Computed values

PBEsol ΔSCF on r2SCAN+rVV10 geometries run on low-cristobalite SiO2 (101) facet terminated by single silanols at 4.9/nm², O atom (in Cl2HMoO2; bonded to H and Mo; donating an H bond to O) of the adsorbed product of the step O-MoOCl3* + H2O → O-MoOCl2(OH)* + HCl (earlier: MoOCl4 binds at O-H and loses Cl as HCl), adsorbate coverage of 0.61 per nm² (remark: its lab check passed, but had no case like this; the product may have lower forms) finished: O 1s BE (vs. E_vac of the adsorbate-free surface, one-point calibration to experiment) = 537.48 eV, XPS chemical shift of O 1s from the substrate component = -0.47 eV